Computed values

compound  symmetry  method  remark  ΔEf [eV/atom]
Ca2CdSb2  No. 62  SG4  doubtful: it includes the strain energy of another functional's geometry  -0.8
Sc3In2AlN6  No. 38  MACE-MPA-0 (machine-learned potential)  -  -1.0
HfZrSn  No. 189  TM  doubtful: it includes the strain energy of another functional's geometry  -0.6
La6RhSn2  No. 189  BLYP  doubtful: it includes the strain energy of another functional's geometry  -0.5
NaLi3Cu2As2  Pm  DFT (PBEsol)  -  -0.4
MoCoGe4  No. 26  PET-OMat-S (machine-learned potential)  -  0.0
SnGeBi4Te8  Cm  rev-vdW-DF2  -  -0.2
IrAgGe2  No. 31  optB88-vdW  doubtful: it includes the strain energy of another functional's geometry  0.1
CuNi3Sn2Sb  No. 8  BEEF-vdW  doubtful: it includes the strain energy of another functional's geometry  -0.1
ordered WS1.5Se0.5  No. 11  rev-vdW-DF2  -  -0.9
TaMo  No. 47  hybrid DFT (HSE06)  doubtful: it includes the strain energy of another functional's geometry  -0.2
SrCaMoAgO6  Cm  DFT (PBEsol)  -  -2.1
ordered V3As0.25P0.75  No. 202  mBEEF  doubtful: it includes the strain energy of another functional's geometry  -0.6
Sn3GeCSi7  No. 8  MS-PBEl  doubtful: it includes the strain energy of another functional's geometry  0.3
PdNiTe  No. 62  TM  doubtful: it includes the strain energy of another functional's geometry  -0.3
WC-type RuB  -  SevenNet-0 (machine-learned potential)  -  -0.3
Ti3NbSi2  No. 42  DFT (PBEsol)  -  -0.7
Nb5Bi  No. 65  hybrid DFT (HSE06)  doubtful: it includes the strain energy of another functional's geometry  0.0
LiTaO2  No. 194  DFT (PBEsol)  -  -2.5
Zn3S2Te  No. 44  DFT (r2SCAN)  -  -0.8
Sr2CaBN3  No. 123  DFT (PBEsol)  -  -1.0
Tl2Pb2Se3  C2/m  DFT (r2SCAN)  -  -0.6
Ti3Pt2PdZn2Al  No. 38  r2SCAN+SOC  doubtful: it includes the strain energy of another functional's geometry  -0.8
Mo4C3  R3m  DFT-LDA  doubtful: it includes the strain energy of another functional's geometry  0.0